{"formula": "6-fold site of α-AlF3(01-12)", "case": "ligand transfer F* + BCl3 → Cl* + BFCl2, which hands Cl to a top Al atom (originally bonded to 6 F), 1.92 nm² surface cell", "xc": "r2SCAN+rVV10", "remark": "not checked against measurements", "energy of the deepest well located, relative to the separated reactants [eV]": -1.49, "reaction energy from the most strongly bound state found to the separated products [eV]": 1.24}
{"formula": "HfF4 (100) surface", "case": "ligand transfer F* + SiHCl(CH3)2 → Cl* + SiHF(CH3)2, which hands Cl to a top Hf atom (originally bonded to 6 F), 1.52 nm² surface cell", "xc": "RPBE//r2SCAN+rVV10", "remark": "not checked against measurements", "energy of the deepest well located, relative to the separated reactants [eV]": 0.01, "reaction energy from the most strongly bound state found to the separated products [eV]": 0.01}
{"formula": "fluorinated m-ZrO2(-111) with 18.0 F/nm²", "case": "ligand transfer F* + In(CH3)3 → CH3* + InF(CH3)2, which hands CH3 to a top Zr atom (originally bonded to 5 F and 3 O), 1.33 nm² surface cell", "xc": "RPBE//r2SCAN+rVV10", "remark": "not checked against measurements; the starting site has a lower form; the surface is metastable, as it has a lower form", "energy of the deepest well located, relative to the separated reactants [eV]": 0.10, "reaction energy from the most strongly bound state found to the separated products [eV]": 0.99}
{"formula": "amorphous AlOF (a-AlOF)", "case": "ligand transfer F* + Ga(CH3)3 → CH3* + GaF(CH3)2, which hands CH3 to a top Al atom (originally bonded to 4 F and 2 O), 1.39 nm² surface cell", "xc": "ωB97M-V//r2SCAN+rVV10", "remark": "not checked against measurements; one site of one small amorphous model; the starting site has a lower form", "energy of the deepest well located, relative to the separated reactants [eV]": -1.62}
{"formula": "fluorine-passivated wurtzite ZnO(10-10) with 11.9 fluorine atoms per nm²", "case": "ligand transfer F* + Ga(NMe2)3 → NMe2* + GaF(NMe2)2, which hands NMe2 to a top Zn atom (originally bonded to 4 F and 1 O), 1.34 nm² surface cell", "xc": "r2SCAN+rVV10", "remark": "not checked against measurements; its electronic state is in doubt; the surface is metastable, as it has a lower form", "energy of the deepest well located, relative to the separated reactants [eV]": -2.62, "reaction energy from the most strongly bound state found to the separated products [eV]": 1.90}
{"formula": "ZnF2 (110) surface", "case": "ligand transfer F* + AlCl(CH3)2 → CH3* + AlFCl(CH3), which hands CH3 to a top Zn atom (originally bonded to 5 F), 1.65 nm² surface cell", "xc": "HSE06-D3(BJ)//r2SCAN+rVV10", "remark": "not checked against measurements", "energy of the deepest well located, relative to the separated reactants [eV]": -2.42, "reaction energy from the most strongly bound state found to the separated products [eV]": 2.74}
{"formula": "5-coordinated surface site of ScF3 (100)", "case": "ligand transfer F* + SiHCl(CH3)2 → Cl* + SiHF(CH3)2, which hands Cl to a top Sc atom (originally bonded to 5 F), 1.62 nm² surface cell", "xc": "HSE06-D3(BJ)//r2SCAN+rVV10", "remark": "not checked against measurements", "energy of the deepest well located, relative to the separated reactants [eV]": -1.53, "reaction energy from the most strongly bound state found to the separated products [eV]": 1.28}
{"formula": "β-ZrF4 (-111) facet", "case": "ligand transfer F* + AlCl(CH3)2 → CH3* + AlFCl(CH3), which hands CH3 to a top Zr atom (originally bonded to 6 F), 1.80 nm² surface cell", "xc": "RPBE//r2SCAN+rVV10", "remark": "not checked against measurements", "energy of the deepest well located, relative to the separated reactants [eV]": -0.01, "reaction energy from the most strongly bound state found to the separated products [eV]": 0.65}
{"formula": "CaF2 (111) surface", "case": "ligand transfer F* + TiCl4 → Cl* + TiFCl3, which hands Cl to a top Ca atom (originally bonded to 7 F), 1.52 nm² surface cell", "xc": "HSE06-D3(BJ)//r2SCAN+rVV10", "remark": "not checked against measurements", "energy of the deepest well located, relative to the separated reactants [eV]": -1.84, "reaction energy from the most strongly bound state found to the separated products [eV]": 1.37}
{"formula": "LaCl3 (10-10) surface", "case": "ligand transfer Cl* + Sn(acac)2 → acac* + SnCl(acac), which hands acac to a top La atom (originally bonded to 8 Cl), 1.96 nm² surface cell", "xc": "r2SCAN+rVV10", "remark": "not checked against measurements", "energy of the deepest well located, relative to the separated reactants [eV]": -2.06, "reaction energy from the most strongly bound state found to the separated products [eV]": 1.35}
{"formula": "amorphous GaF3 (a-GaF3)", "case": "ligand transfer F* + TiCl4 → Cl* + TiFCl3, which hands Cl to a top Ga atom (originally bonded to 5 F), 1.39 nm² surface cell", "xc": "HSE06-D3(BJ)//r2SCAN+rVV10", "remark": "not checked against measurements; one site of one small amorphous model", "energy of the deepest well located, relative to the separated reactants [eV]": -2.15, "reaction energy from the most strongly bound state found to the separated products [eV]": 1.55}
{"formula": "amorphous HfO2 film surface carrying 6.7 fluorine atoms per nm²", "case": "ligand transfer F* + HI → I* + HF, which hands I to a top Hf atom (originally bonded to 5 F and 1 O), 1.19 nm² surface cell", "xc": "ωB97M-V//r2SCAN+rVV10", "remark": "not checked against measurements; one patch of a glass that a learned potential made; the surface is metastable, as it has a lower form", "energy of the deepest well located, relative to the separated reactants [eV]": -0.68, "reaction energy from the most strongly bound state found to the separated products [eV]": 0.90}
{"formula": "fluorinated (0001)-oriented alpha-phase Al2O3, fluorine areal density 10.2×10¹⁴ cm⁻²", "case": "ligand transfer F* + AlCl(CH3)2 → CH3* + AlFCl(CH3), which hands CH3 to a top Al atom (originally bonded to 2 O and 2 F), 1.37 nm² surface cell", "xc": "ωB97M-V//r2SCAN+rVV10", "remark": "not checked against measurements; the starting site has a lower form", "energy of the deepest well located, relative to the separated reactants [eV]": -2.17, "reaction energy from the most strongly bound state found to the separated products [eV]": 1.86}
{"formula": "YF3(010)", "case": "ligand transfer F* + HCl → Cl* + HF, which hands Cl to a top Y atom (originally bonded to 8 F), 1.66 nm² cell", "xc": "r2SCAN+rVV10", "remark": "not checked against measurements", "energy of the deepest well located, relative to the separated reactants [eV]": -0.85, "reaction energy from the most strongly bound state found to the separated products [eV]": 0.96}